Simulation summary

BaPtP (space group #198) / PBEsol with spin–orbit coupling / superconducting temperature at other mu star (0.10) 0.35 K / superconducting temperature at other mu star (0.16) 0.00 K